Relaxed structures from a DFT study of S on Zn's site at the S core of the 30° Shockley partial in ZnS (F-43m)

They can include metastable forms and reference structures, such as a clean host or a free molecule. Learned potentials proposed many of the starting structures, and made any amorphous part.

The defect in the dipole's cell (S289Zn287, charge -1, net moment 1 μB), relaxed in r2SCAN:
576
Lattice="20.4859 -18.6917 0.9476 19.2474 18.6917 -1.1336 0 0 15.2456" pbc="T T T"
Zn 12.668 9.678 -0.503
Zn 25.898 9.769 -0.495
S 12.698 12.039 -0.47
S 21.534 5.831 -0.383
Zn 17.07 6.549 -0.406
Zn 23.716 6.635 -0.428
S 17.095 8.9 -0.418
S 23.708 8.959 -0.428
Zn 19.292 9.69 -0.396
S 19.325 12.03 -0.361
S 25.906 12.085 -0.438
Zn 14.918 12.788 -0.385
Zn 21.525 12.833 -0.375
S 21.575 15.167 -0.301
Zn 17.19 15.92 -0.272
Zn 19.67 0.382 -0.088
S 17.531 -0.431 -0.028
S 13.849 0.24 -0.016
S 22.035 -3.505 0.112
Zn 24.222 -2.725 0.106
S 28.761 -3.416 0.198
Zn 17.616 -2.75 0.164
Zn 28.742 -5.793 0.273
S 15.472 -3.632 0.343
Zn 13.284 -8.963 0.443
Zn 15.483 -5.936 0.362
S 11.073 -9.711 0.53
S 13.27 -6.655 0.509
Zn 8.865 -5.821 0.624
Zn 31.002 -2.763 0.56
S 35.455 -3.556 0.653
S 8.868 -3.515 0.718
Zn 11.055 -2.636 0.666
Zn 4.534 -2.707 0.796
S 37.782 -0.429 0.796
S 4.613 -0.371 0.9
S 11.008 -0.393 0.902
S 31.194 -0.397 0.878
Zn 2.44 0.402 0.946
Zn 8.937 0.409 0.924
Zn 35.606 0.366 0.853
S 35.741 2.697 1.028
S 9.204 2.76 1.1
Zn 4.797 3.534 1.067
Zn 11.487 3.464 1.137
Zn 31.46 3.593 1.159
S 31.435 5.894 1.228
Zn 7.093 6.644 1.164
S 11.503 5.841 1.276
Zn 29.263 0.635 1.367
S 29.244 2.881 1.358
Zn 13.741 6.52 1.402
Zn 27.011 6.69 1.375
S 13.771 8.891 1.41
S 27.007 8.999 1.401
S 16.079 2.676 1.499
Zn 24.874 3.547 1.537
S 18.216 5.804 1.51
S 24.838 5.866 1.475
Zn 20.406 6.59 1.523
S 20.406 8.926 1.51
Zn 15.977 9.66 1.483
Zn 22.599 9.728 1.485
S 16.017 12.011 1.519
S 22.619 12.058 1.525
Zn 18.224 12.798 1.548
Zn 24.817 12.871 1.476
S 22.719 2.724 1.6
Zn 18.262 3.466 1.579
S 18.281 15.139 1.626
Zn 20.491 15.947 1.614
S 20.765 -0.409 1.835
S 27.314 -0.374 1.776
Zn 22.914 0.402 1.79
Zn 16.454 0.398 1.868
S 23.064 -15.952 2.035
S 25.37 -3.473 2.031
Zn 20.9 -2.736 2.009
S 14.342 -0.578 1.954
Zn 18.699 -15.199 2.094
S 25.357 -12.815 2.089
Zn 20.965 -12.066 2.118
S 27.61 -9.693 2.142
Zn 23.193 -8.939 2.122
S 23.198 -6.599 2.103
Zn 18.768 -5.859 2.15
Zn 25.398 -5.82 2.113
S 18.727 -3.536 2.076
Zn 27.579 -2.726 2.075
S 18.764 -12.871 2.172
S 20.993 -9.732 2.153
Zn 16.598 -8.994 2.24
Zn 29.828 -8.938 2.211
S 29.851 -6.575 2.195
Zn 14.334 -2.907 2.248
Zn 14.399 -12.055 2.27
S 14.389 -9.744 2.336
S 16.593 -6.682 2.263
Zn 12.164 -5.867 2.432
Zn 32.082 -5.869 2.379
Zn 9.966 -8.931 2.45
S 9.957 -6.622 2.517
S 12.139 -3.564 2.518
S 32.118 -3.511 2.473
Zn 34.356 -2.774 2.562
Zn 7.813 -2.691 2.633
S 5.602 -3.499 2.694
S 34.479 -0.429 2.745
Zn 12.145 0.328 2.742
Zn 38.896 0.371 2.706
S 1.342 -0.405 2.848
S 7.807 -0.368 2.812
Zn 5.668 0.433 2.838
Zn 32.329 0.416 2.848
Zn 34.679 3.505 2.945
S 5.872 2.768 2.979
Zn 8.114 3.532 2.988
S 12.605 2.646 3.079
S 32.471 2.735 3.051
S 8.175 5.881 3.082
Zn 10.407 6.614 3.163
Zn 30.335 6.672 3.154
S 10.436 8.974 3.184
Zn 28.114 3.629 3.291
S 14.854 5.731 3.332
S 28.126 5.93 3.268
Zn 12.667 9.677 3.306
Zn 25.9 9.775 3.316
S 12.7 12.034 3.337
S 25.987 2.758 3.441
Zn 14.854 3.347 3.356
S 21.537 5.829 3.431
Zn 17.054 6.527 3.405
Zn 23.719 6.633 3.389
S 17.083 8.883 3.393
S 23.712 8.96 3.384
Zn 19.283 9.681 3.416
S 25.914 12.093 3.371
Zn 14.919 12.787 3.424
Zn 21.521 12.829 3.437
S 19.421 2.7 3.502
Zn 21.596 3.498 3.504
S 19.32 12.023 3.451
S 21.571 15.163 3.513
Zn 17.192 15.919 3.538
S 24.016 -0.392 3.707
Zn 19.646 0.375 3.729
Zn 26.154 0.451 3.653
S 17.502 -0.429 3.796
Zn 21.98 -15.175 3.947
S 22.025 -3.508 3.925
Zn 24.212 -2.722 3.921
S 19.776 -15.986 3.99
S 22.056 -12.84 4.017
Zn 24.265 -12.046 3.998
S 24.302 -9.703 4.027
Zn 26.511 -8.92 4.044
S 26.531 -6.568 4.024
Zn 22.071 -5.841 4.007
S 28.764 -3.418 4.012
Zn 17.597 -2.752 3.974
Zn 17.678 -12.087 4.087
S 17.695 -9.765 4.139
Zn 19.887 -8.96 4.063
S 19.881 -6.632 4.055
Zn 28.743 -5.787 4.086
S 15.472 -12.864 4.163
Zn 15.478 -5.898 4.172
S 15.451 -3.598 4.155
S 11.074 -9.709 4.343
Zn 13.285 -8.96 4.257
S 13.273 -6.652 4.32
Zn 8.874 -5.816 4.436
Zn 31.002 -2.711 4.382
S 35.459 -3.559 4.458
S 8.889 -3.501 4.522
Zn 11.1 -2.705 4.457
Zn 4.53 -2.712 4.612
S 37.794 -0.431 4.603
Zn 35.621 0.366 4.649
S 4.594 -0.377 4.74
S 11.112 -0.396 4.677
S 31.135 -0.371 4.707
Zn 8.972 0.41 4.682
Zn 2.423 0.403 4.772
S 35.744 2.696 4.835
S 9.216 2.75 4.894
Zn 4.79 3.537 4.888
Zn 11.486 3.439 4.968
Zn 31.426 3.581 4.981
S 31.436 5.89 5.041
Zn 7.083 6.65 4.985
S 11.51 5.807 5.067
S 29.226 2.881 5.168
Zn 13.741 6.521 5.222
Zn 27.009 6.697 5.183
S 13.767 8.885 5.22
S 27.007 9.008 5.212
S 16.063 2.655 5.304
S 18.207 5.792 5.32
S 24.84 5.86 5.29
Zn 20.4 6.585 5.333
S 20.403 8.922 5.32
Zn 15.976 9.657 5.295
Zn 22.598 9.727 5.295
S 16.015 12.007 5.331
S 22.623 12.059 5.335
Zn 24.822 12.871 5.289
S 22.725 2.722 5.419
Zn 18.249 3.45 5.384
Zn 24.888 3.535 5.364
Zn 18.222 12.796 5.36
S 18.278 15.137 5.438
Zn 20.488 15.945 5.428
S 27.238 -0.396 5.55
S 14.255 -0.555 5.622
Zn 22.908 0.397 5.607
S 20.751 -0.409 5.65
Zn 16.308 0.335 5.68
Zn 29.272 0.639 5.722
S 25.358 -3.487 5.84
Zn 20.889 -2.736 5.822
S 23.059 -15.952 5.85
Zn 18.699 -15.2 5.904
S 25.351 -12.813 5.906
Zn 20.964 -12.068 5.929
Zn 23.191 -8.943 5.933
S 23.194 -6.606 5.913
Zn 25.392 -5.827 5.922
S 18.715 -3.53 5.89
Zn 27.56 -2.711 5.869
S 18.764 -12.872 5.982
S 20.992 -9.735 5.963
S 27.607 -9.69 5.958
Zn 29.823 -8.933 6.027
S 29.851 -6.573 6.008
Zn 18.762 -5.853 5.962
Zn 14.396 -12.057 6.082
S 14.39 -9.744 6.148
Zn 16.593 -8.978 6.051
S 16.583 -6.664 6.074
Zn 14.338 -2.753 6.095
Zn 12.171 -5.858 6.244
Zn 32.085 -5.875 6.185
Zn 9.967 -8.926 6.262
S 9.961 -6.615 6.329
S 12.156 -3.559 6.332
S 32.134 -3.524 6.269
Zn 34.368 -2.779 6.37
Zn 7.83 -2.697 6.449
S 5.616 -3.496 6.503
S 34.527 -0.439 6.545
Zn 38.889 0.371 6.523
S 7.888 -0.368 6.597
Zn 12.405 0.349 6.581
Zn 5.724 0.422 6.64
Zn 32.369 0.368 6.606
S 1.335 -0.408 6.67
S 32.479 2.708 6.85
S 5.889 2.761 6.785
Zn 8.128 3.52 6.805
Zn 34.674 3.499 6.752
S 12.615 2.69 6.898
S 8.18 5.871 6.887
Zn 10.413 6.599 6.966
Zn 30.337 6.68 6.959
S 10.438 8.961 6.988
Zn 28.143 3.667 7.09
S 14.861 5.746 7.146
S 28.123 5.961 7.083
Zn 12.668 9.67 7.121
Zn 25.901 9.776 7.13
S 12.7 12.028 7.148
Zn 14.862 3.371 7.161
S 21.533 5.827 7.241
Zn 17.063 6.532 7.219
Zn 23.717 6.632 7.197
S 17.086 8.886 7.205
S 23.711 8.96 7.195
Zn 19.286 9.683 7.227
S 25.917 12.094 7.184
Zn 14.917 12.784 7.238
Zn 21.524 12.83 7.248
S 19.41 2.697 7.311
S 26.017 2.747 7.258
Zn 21.587 3.493 7.313
S 19.322 12.025 7.262
S 21.579 15.165 7.322
Zn 17.19 15.918 7.352
S 24.024 -0.395 7.525
Zn 19.614 0.371 7.538
Zn 26.171 0.413 7.472
S 17.464 -0.431 7.591
S 22.027 -3.511 7.732
Zn 24.213 -2.723 7.728
S 19.774 -15.986 7.802
Zn 21.978 -15.175 7.763
S 22.054 -12.839 7.831
Zn 24.261 -12.042 7.815
S 24.3 -9.7 7.84
S 26.532 -6.562 7.835
Zn 22.071 -5.842 7.815
S 28.773 -3.404 7.809
Zn 17.581 -2.748 7.793
Zn 17.677 -12.089 7.895
S 17.695 -9.766 7.943
Zn 19.887 -8.963 7.872
Zn 26.508 -8.914 7.859
S 19.883 -6.636 7.86
Zn 28.742 -5.774 7.893
S 15.473 -12.868 7.972
Zn 15.468 -5.875 7.986
S 15.431 -3.574 7.98
Zn 13.288 -8.958 8.066
S 13.273 -6.653 8.131
S 11.076 -9.703 8.153
Zn 31.027 -2.754 8.177
Zn 8.88 -5.812 8.251
S 35.458 -3.562 8.275
S 8.901 -3.496 8.339
Zn 11.119 -2.707 8.268
Zn 4.539 -2.711 8.422
S 11.202 -0.392 8.416
S 37.792 -0.432 8.422
Zn 29.269 0.636 8.356
S 4.623 -0.376 8.537
S 31.297 -0.432 8.534
Zn 9.046 0.402 8.498
Zn 35.618 0.364 8.47
Zn 2.447 0.4 8.577
S 35.744 2.695 8.646
S 9.231 2.748 8.705
Zn 4.801 3.531 8.697
Zn 11.49 3.46 8.8
Zn 31.446 3.582 8.762
S 31.441 5.89 8.844
Zn 7.088 6.645 8.794
S 11.512 5.824 8.877
S 29.254 2.869 8.969
Zn 13.747 6.518 9.048
Zn 27.008 6.698 9.001
S 13.77 8.884 9.035
S 27.004 9.007 9.029
S 16.053 2.659 9.107
Zn 24.89 3.538 9.145
S 18.206 5.789 9.134
S 24.839 5.862 9.099
Zn 20.398 6.584 9.143
S 20.403 8.922 9.131
Zn 15.977 9.656 9.109
Zn 22.597 9.728 9.106
S 16.017 12.007 9.143
S 22.623 12.059 9.146
Zn 24.823 12.872 9.101
S 22.727 2.725 9.227
Zn 18.244 3.445 9.197
Zn 18.224 12.796 9.172
S 18.282 15.137 9.25
Zn 20.493 15.945 9.237
S 20.774 -0.411 9.438
S 27.398 -0.332 9.379
Zn 22.922 0.402 9.411
Zn 16.288 0.34 9.451
S 25.383 -3.462 9.645
Zn 20.893 -2.738 9.627
S 23.068 -15.953 9.659
Zn 18.699 -15.199 9.716
S 25.355 -12.817 9.714
Zn 20.964 -12.064 9.742
Zn 23.194 -8.934 9.746
S 23.202 -6.595 9.724
Zn 25.402 -5.808 9.731
S 18.724 -3.543 9.69
Zn 27.584 -2.664 9.662
S 18.765 -12.87 9.792
S 20.994 -9.73 9.774
S 27.608 -9.694 9.766
Zn 29.823 -8.934 9.829
S 29.85 -6.572 9.812
Zn 18.765 -5.862 9.768
Zn 14.4 -12.055 9.889
Zn 16.595 -8.986 9.855
S 16.586 -6.675 9.872
Zn 14.331 -2.789 9.918
S 14.39 -9.743 9.96
Zn 32.086 -5.886 10
Zn 9.965 -8.929 10.072
S 9.958 -6.621 10.143
Zn 12.169 -5.868 10.056
S 12.152 -3.577 10.144
S 32.134 -3.535 10.092
S 14.338 -0.557 10.054
Zn 34.366 -2.777 10.185
S 5.619 -3.495 10.313
Zn 7.835 -2.687 10.266
Zn 38.898 0.372 10.333
S 7.919 -0.364 10.395
S 34.52 -0.434 10.376
Zn 12.285 0.333 10.442
Zn 5.755 0.418 10.443
Zn 32.376 0.42 10.43
S 1.344 -0.407 10.473
S 5.895 2.759 10.594
Zn 8.138 3.513 10.625
Zn 34.689 3.506 10.563
S 12.592 2.689 10.708
S 32.484 2.735 10.661
S 8.184 5.869 10.694
Zn 10.411 6.616 10.777
Zn 30.338 6.67 10.76
S 10.437 8.977 10.794
Zn 28.132 3.624 10.863
S 28.131 5.925 10.89
Zn 12.669 9.673 10.935
Zn 25.898 9.774 10.944
Zn 14.842 3.332 10.982
S 14.86 5.725 10.965
Zn 17.054 6.525 11.033
Zn 23.718 6.633 11.006
S 17.085 8.882 11.017
S 23.709 8.959 11.007
Zn 19.284 9.681 11.038
S 12.702 12.031 10.964
S 25.91 12.09 10.998
Zn 14.92 12.786 11.049
S 19.418 2.7 11.122
S 26.005 2.76 11.066
Zn 21.59 3.501 11.119
S 21.535 5.831 11.051
S 19.322 12.023 11.073
Zn 21.523 12.83 11.059
S 21.578 15.165 11.133
Zn 26.202 0.448 11.23
Zn 17.194 15.919 11.163
S 17.572 -0.453 11.344
S 24.06 -0.385 11.327
Zn 19.689 0.377 11.337
S 22.036 -3.501 11.541
Zn 24.224 -2.718 11.53
S 19.778 -15.985 11.613
Zn 21.983 -15.176 11.571
S 22.057 -12.839 11.641
Zn 24.266 -12.044 11.624
S 26.531 -6.562 11.645
Zn 22.075 -5.835 11.625
S 28.763 -3.409 11.62
Zn 17.603 -2.761 11.598
Zn 17.681 -12.087 11.706
S 24.302 -9.7 11.65
Zn 19.889 -8.958 11.684
Zn 26.511 -8.916 11.668
S 19.885 -6.63 11.673
Zn 28.742 -5.784 11.702
S 15.476 -12.863 11.784
S 17.697 -9.765 11.753
Zn 15.48 -5.932 11.797
S 15.466 -3.641 11.79
Zn 13.282 -8.961 11.88
S 11.072 -9.713 11.963
S 13.267 -6.656 11.952
Zn 31.003 -2.768 11.984
Zn 11.088 -2.655 12.048
Zn 8.871 -5.816 12.063
S 35.46 -3.559 12.087
S 8.887 -3.51 12.153
Zn 4.539 -2.71 12.23
S 37.797 -0.431 12.234
S 4.625 -0.375 12.332
S 11.217 -0.418 12.294
S 31.211 -0.404 12.31
Zn 9.116 0.376 12.324
Zn 35.626 0.367 12.286
Zn 2.45 0.401 12.382
S 9.226 2.742 12.519
S 35.746 2.698 12.461
Zn 4.804 3.531 12.505
Zn 11.486 3.452 12.627
Zn 31.464 3.595 12.577
Zn 7.096 6.643 12.603
Zn 29.269 0.633 12.708
S 11.505 5.846 12.677
S 31.437 5.894 12.658
S 29.25 2.878 12.782
Zn 27.013 6.686 12.803
S 13.772 8.891 12.845
S 27.006 8.996 12.837
S 16.06 2.62 12.93
S 18.209 5.788 12.943
S 24.84 5.864 12.91
Zn 13.74 6.518 12.858
S 20.403 8.922 12.942
Zn 15.978 9.661 12.919
Zn 22.596 9.728 12.917
Zn 24.819 12.874 12.912
S 22.726 2.725 13.036
Zn 18.235 3.444 13.004
Zn 24.882 3.544 12.962
Zn 20.398 6.584 12.953
S 16.017 12.012 12.955
S 22.62 12.058 12.958
Zn 18.225 12.798 12.983
Zn 20.492 15.946 13.047
S 18.282 15.139 13.062
S 27.329 -0.368 13.207
Zn 16.49 0.315 13.216
Zn 22.94 0.404 13.22
S 20.788 -0.405 13.267
Zn 20.906 -2.733 13.44
S 23.07 -15.953 13.47
Zn 18.703 -15.198 13.527
S 25.359 -12.817 13.524
S 23.199 -6.596 13.535
Zn 25.399 -5.817 13.543
S 18.734 -3.537 13.51
S 25.375 -3.469 13.459
Zn 27.583 -2.721 13.491
S 14.436 -0.645 13.489
S 18.766 -12.869 13.604
Zn 20.966 -12.064 13.552
S 20.994 -9.73 13.586
S 27.611 -9.693 13.576
Zn 23.194 -8.936 13.556
Zn 29.828 -8.937 13.646
S 29.85 -6.572 13.626
Zn 18.771 -5.859 13.583
Zn 14.401 -12.056 13.701
Zn 16.6 -9 13.672
S 16.598 -6.691 13.694
Zn 14.311 -2.945 13.697
S 14.39 -9.746 13.771
Zn 32.084 -5.877 13.811
Zn 9.965 -8.934 13.882
Zn 12.154 -5.847 13.872
S 32.125 -3.519 13.899
S 9.954 -6.627 13.954
S 12.111 -3.554 13.97
Zn 34.364 -2.779 13.994
S 5.61 -3.496 14.126
Zn 7.825 -2.684 14.071
Zn 38.897 0.372 14.146
S 7.889 -0.362 14.199
S 34.496 -0.432 14.178
Zn 5.735 0.421 14.245
Zn 32.358 0.42 14.237
S 1.343 -0.405 14.28
S 5.889 2.761 14.407
Zn 8.137 3.512 14.424
Zn 34.688 3.506 14.377
S 32.476 2.734 14.475
S 12.593 2.813 14.515
S 8.186 5.87 14.508
Zn 10.422 6.6 14.59
Zn 30.34 6.674 14.58
S 10.44 8.969 14.612
Zn 28.117 3.635 14.702
S 28.131 5.928 14.702
Zn 14.807 3.362 14.772
S 14.887 5.765 14.768
S 19.415 2.702 14.932
S 25.998 2.758 14.879
Zn 21.587 3.501 14.929
S 24.045 -0.391 15.148
Zn 26.174 0.451 15.09
S 19.777 -15.984 15.426
Zn 21.983 -15.175 15.38
Zn 24.266 -12.044 15.432
Zn 22.075 -5.839 15.44
S 22.057 -12.839 15.451
Zn 17.681 -12.091 15.52
S 24.302 -9.7 15.461
Zn 19.89 -8.961 15.497
Zn 26.511 -8.919 15.478
S 19.886 -6.632 15.488
S 26.53 -6.564 15.458
S 15.473 -12.864 15.596
S 17.698 -9.77 15.571
